1. BeBON (R3m): DFT-PBE average volume per atom 6.5 Å3/atom
2. AsCrMnO6 (P42nm): r2SCAN+U average volume per atom 9.4 Å3/atom
3. As3Ba2CuZn2 (P63/mmc): DFT-HSE06 average volume per atom 24.7 Å3/atom
4. Cl31Cs7Th6 (R-3): r2SCAN+rVV10 average volume per atom 29.6 Å3/atom
5. Os2TaTi (Cmmm): DFT-PBE average volume per atom 15.5 Å3/atom
6. I4Li2Mg (I-4): r2SCAN+rVV10 average volume per atom 35.3 Å3/atom
7. Sr2Ca (P-3m1): r2SCAN+rVV10 average volume per atom 51.3 Å3/atom
8. Ca4MnSe5 (R-3m): r2SCAN+rVV10 average volume per atom 24.5 Å3/atom
9. NpRh2Sb2 (I4/mmm): DFT-PBE average volume per atom 21.3 Å3/atom
10. CoI8LaY4 (P4/m): r2SCAN+U+rVV10 average volume per atom 39.4 Å3/atom
11. CdNa2Se2 (Ibam): r2SCAN+rVV10 average volume per atom 25.6 Å3/atom
12. MgNbTa (Cmme): DFT-r2SCAN average volume per atom 18.9 Å3/atom